Simulation summary

Task: estimate the r2SCAN result for monoclinic HfZr3N4 (C2/m, no. 12) ([100] axis strained uniaxially by +1.5%).
Answer: mean atomic volume 12.0 A^3/atom

Task: estimate the HSE06 result for rhombohedral SrCaS2O8 (R-3, no. 148) ([0001] axis strained uniaxially by +1.6%).
Answer: mean atomic volume 13.2 A^3/atom

Task: estimate the LDA result for trigonal CrVZrN3 (P3m1, no. 156) (biaxial ε∥ = +1.5%, (0001) plane).
Answer: mean atomic volume 9.4 A^3/atom

Q: What does LDA give for rhombohedral PtIn2GeO6 (R3, no. 146)?
A: The mean atomic volume is 11.5 A^3/atom.